Computed values

crystal  space group  case  method  remark  result
cobalt arsenide sulfide (CoAsS)  Pmn2_1, #31  -  Boltzmann equation in the hybrid HSE06  -  coherence (tunnelling) conductivity normalised to total κL at 300 K (HSE06 + BTE) 0.06 %; lattice thermal conductivity anisotropy ratio κ_max/κ_min at 300 K (BTE, HSE06) 1.26; lattice contribution to the thermal conductivity at 300 K, minimized over direction (Boltzmann equation, HSE06 hybrid functional) 46.77 W/mK; mean ratio of phonon linewidth to phonon frequency at 300 K from the Boltzmann equation with HSE06 force constants 0.18 %; Tr(κph)/3 at 300 K at the HSE06 level 53.1 W/mK
BaAg2SnS4  I222  -  r2SCAN+rVV10  with a line 91% as strong at 353 cm⁻¹  strongest IR peak position 182 1/cm
YPdSi  Pmmn, #59  -  r2SCAN, with independent particles  -  thin-film extinction coefficient (k) at λ = 248 nm 2.12; thin-film refractive index (n) at λ = 248 nm 2.18
Y4Ga4O11  P1, #1  -  DFT (r2SCAN)  -  highest principal lattice thermal conductivity (LTC) at 300 K from an r2SCAN phonon BTE calculation 3.43 W/mK
cubic antiperovskite Mg3AsN  -  -  r2SCAN+rVV10  -  incompressibility 97 GPa
Heusler ScPd2Al  Fm-3m  -  DFT (r2SCAN)  -  G-modulus 45 GPa; modulus of elasticity 121 GPa
YScSe3  Cmcm, #63  -  a fit to the RPA's screening (on r2SCAN's bands)  -  reciprocal screening length 1.27 Å⁻¹
SrNdAlO4  I4mm, #107  -  an optimally tuned hybrid  4f levels left out  calculated bandgap energy 5.58 eV
TlScS2  P6_3/mmc, #194  -  G0W0@r2SCAN (with r2SCAN's spin-orbit coupling added)  -  minimum vertical band gap from one-shot GW with spin-orbit coupling 3.07 eV; calculated difference between the direct and fundamental band gaps (G0W0+SOC) 1.45 eV
CsGaS2-mC16  -  temperature: 600, carriers: electrons, doping: 19  DFT (r2SCAN)  -  electron drift mobility along the second-best axis at T = 600 K from AMSET 2 cm²/(V s); Fröhlich scattering fraction for electrons in the impurity-free crystal at 600 K 98 %; polar optical phonon scattering rate of electrons in the pure crystal at 600 K 821.5 per ps; electron mobility at n = 10¹⁹ cm⁻³ and 600 K (AMSET) 2 cm²/(V s); AMSET n-type conductivity at 600 K for n = 10¹⁹ cm⁻³ 4 S/cm; peak n-type thermoelectric power factor S²σ at 600 K along the most favorable axis, from AMSET 8.2 μW/(cm K²)
L12 YAl3  Pm-3m  -  DFT (r2SCAN)  -  current spin polarization (I_maj − I_min)/(I_maj + I_min) 0.00 %; smallest principal value of the plasma frequency tensor 6.06 eV; maximum plasma frequency over all directions 6.06 eV; resistivity × mean free path (ρλ) 14.2 10⁻¹⁶ Ω m²; resistivity times electron mean free path along the axis where the product is smallest 14.2 10⁻¹⁶ Ω m²; (ρλ)_max (worst axis) 14.2 10⁻¹⁶ Ω m²
Mg2ZnAs2  P3m1  -  DFT (r2SCAN)  -  G-modulus 30 GPa; modulus of elasticity 78 GPa
Sb2TeI  R-3m, #166  -  r2SCAN+rVV10  -  incompressibility 25 GPa
Ca3MoO6(112)  P2_1/c, #14  -  DFT (r2SCAN)  -  surface formation energy 1.03 J m-2
LiCaSb  Pnma, #62  -  r2SCANh  -  net spin moment 0.00 μ_B/atom
Y6IrO12(0001)  R-3, #148  -  DFT (r2SCAN)  -  ionisation energy 5.77 eV